Simulation summary

We ran GGA-PBE on A7 elemental antimony (+2% biaxial strain in the (0001) plane) (remark: doubtful) and found that its DOS near EF (about ±0.2 eV) is 0.093 states/eV per atom.
When BaLaCo2O6 (P4/mmm) (-1% biaxial strain in the (001) plane) is calculated with GGA-PBEsol, the theoretical bandgap energy is 0.0 eV.
When Sr3ZrTi2O9 (P4/mmm) is calculated with rigid-ion Morse (force field), the lowest Γ-point phonon frequency excluding acoustic modes (imaginary reported as negative) is 87.74 1/cm.
When NbMn2Al (Fm-3m) (on the lattice of VMn2Al) is calculated with GGA-PBEsol, the DOS near EF (about ±0.2 eV) is 0.762 states/eV per atom, the average Fermi velocity is 2.653 10⁵ m/s, the DOS spin polarization near EF is -73.63 % and the maximum local spin moment is 1.062 Bohr magnetons.
We ran GGA-PBEsol on ZrSn2PtS8 (C2/m) (remark: doubtful) and found that its effective mass of electrons is 0.40 m0.
When neodymium copper oxide (I4/mmm) (+3% uniaxial strain along [100]) is calculated with GGA-PBEsol, the magnetic moment is 0.8 μB per atom.
When Nb2TiVSe8 (C2/m) (-0.75% biaxial strain in the (001) plane) is calculated with r²SCAN, the DOS near EF (about ±0.4 eV) is 0.439 states/eV per atom, the DOS spin polarization near EF is 50.76 % and the maximum local spin moment is 1.809 Bohr magnetons.
When wurtzite gallium monophosphide (-0.8% uniaxial strain along [0001]) is calculated with GFN1-xTB (tight binding), the elastic strain energy is 0.611 meV/atom and the uniaxial stress (tension positive) is -1.088 GPa.
We ran PET-MAD-S 1.6+D3(BJ) (machine-learned potential) on ordered MoS1.5Se0.5 (P3m1) (+2.4% uniaxial strain along [11-20]) and found that its elastic strain energy is 6.093 meV/atom and its uniaxial stress (tension positive) is 4.399 GPa.
When Al3GaAs4 (P-43m) is calculated with r²SCAN, the effective mass of electrons is 0.15 m0.
When CaSc2ZrO6 (P21/c) is calculated with MACE-MPA-0 (machine-learned potential), the K0 is 106 GPa.
When LiInOTe (Pmm2) (+1.6% biaxial strain in the (001) plane) is calculated with LDA, the lattice parameter a is 3.767 Å, the b-axis lattice constant is 4.127 Å, the lattice parameter c is 5.122 Å, the density ρ is 5.535 g/cm3, the mean NN distance is 2.258 Å and the shortest bond length from O to its first coordination sphere is 2.110 Å.
When Ti2W3 (Fmmm) is calculated with GGA-PBEsol, the V/N is 16 Å^3/atom.
When hcp aluminium (P63/mmc) (started as hcp) is calculated with r²SCAN, the DOS near EF (about ±0.2 eV) is 0.390 states/eV per atom and the ΔE vs. FCC is 38.64 meV/atom.
When HfZrVN3 (Imm2) (-1% biaxial strain in the (001) plane) is calculated with GGA-PBEsol, the d_max from N to its first coordination shell is 2.285 Å and the out-of-plane strain ε⊥ for the (001) orientation is 0.810 %.
We ran GGA-PBEsol on Cd3HgS2Se2 (Pmm2) (+1.5% biaxial strain in the (100) plane) and found that its V/N is 27 Å^3/atom.
We ran PET-OMAD-S (machine-learned potential) on CaCdAsBr (Pmm2) (at 2 GPa) and found that its lowest Γ-point phonon frequency excluding acoustic modes (imaginary reported as negative) is 13.44 1/cm.
When Nb3Mo3PtAl (Pmm2) (-1.5% biaxial strain in the (100) plane) is calculated with GGA-PBEsol, the lattice parameter a is 5.058 Å, the b-axis lattice constant is 4.969 Å, the lattice parameter c is 4.968 Å, the density ρ is 10.49 g/cm3, the mean NN distance is 2.551 Å and the shortest bond length from Nb to its first coordination sphere is 2.457 Å.
When trigonal tellurium (P3121) (+1.5% biaxial strain in the (10-10) plane) is calculated with SevenNet-0+D3(BJ) (machine-learned potential) (remark: doubtful), the lowest Γ-point phonon frequency excluding acoustic modes (imaginary reported as negative) is 37.01 1/cm.
We ran r²SCAN on AgCuNiSn (Pmm2) and found that its DOS near EF (about ±0.2 eV) is 0.388 states/eV per atom.
When Pt4PdNi3Si8 (Pm) is calculated with MACE-MPA-0 (machine-learned potential), the GH is 70.45 GPa and the modulus of elasticity (Hill average) is 184.8 GPa.
When CSi7 (Amm2) (-1.2% biaxial strain in the (100) plane) is calculated with r²SCAN, the lattice parameter a is 3.672 Å, the b-axis lattice constant is 7.268 Å, the lattice parameter c is 10.27 Å, the density ρ is 2.529 g/cm3, the mean NN distance is 2.130 Å and the shortest bond length from C to its first coordination sphere is 1.973 Å.
We ran r²SCAN on Au2V3S6Te (P-62m) (on the lattice of Ag2V3S6Te) and found that its mean NN distance is 2.402 Å and its avg. NN distance at the Au site (2 neighbors) is 2.531 Å.
We ran SCAN on ordered Sn0.75Si0.25O2 (Pmm2) and found that its effective mass of electrons is 0.24 m0.
When hafnium(IV) silicate (P2) is calculated with r²SCAN, the avg. NN distance at the Hf site (4 neighbors) is 1.928 Å.
When Tl (P63/mmc) (at 4.5 GPa) is calculated with GGA-PBEsol, the DOS near EF (about ±0.2 eV) is 0.410 states/eV per atom and the average Fermi velocity is 11.72 10⁵ m/s.
We ran LDA on C40 chromium disilicide (-0.75% biaxial strain in the (0001) plane) and found that its theoretical smallest valence-to-conduction band gap at the same k-point is 0.574 eV. In the lab, unstrained CrSi2 (P6222) shows a smallest direct gap of 0.67 eV (optical absorption).
We ran PET-MAD-S 1.6 (machine-learned potential) on half-Heusler MgCuSb (+1.5% biaxial strain in the (001) plane, other dimensions held) and found that its lowest Γ-point phonon frequency excluding acoustic modes (imaginary reported as negative) is 152.7 1/cm.
When Al5GaAs6 (P31m) is calculated with optB88-vdW, the theoretical bandgap energy is 1.5 eV.
We ran WC on ordered Ga0.5Al0.5Bi (P3m1) (remark: doubtful) and found that its DOS near EF (about ±0.2 eV) is 0.040 states/eV per atom.
We ran WC on TiHfRu2N2 (P4mm) (remark: doubtful: it includes the strain energy of another functional's geometry) and found that its ΔEf is -0.2 eV/atom.
When SrY2CoO5 (Immm) (spins alternating (001) planes) is calculated with HSE06, the magnetic moment is 0.0 μB per atom.